Computed values

At the HSE06 ΔSCF on r²SCAN+rVV10 geometries level, a surface Al atom (bonded to 5 O, and to N of the adsorbate; 1.2 Å below the adsorbate-free surface's top heavy atom) beside the adsorbed product of the step OH* + aniline → NHPh* + H2O on surface-hydroxylated (0001) α-Al2O3 (areal density of bridging OH = 15.3 nm⁻²) (coverage 0.73 per nm²) (remark: the product may have lower forms) shows a core-level Al 2p3/2 binding-energy shift (relative to the substrate's own line) of 0.20 eV.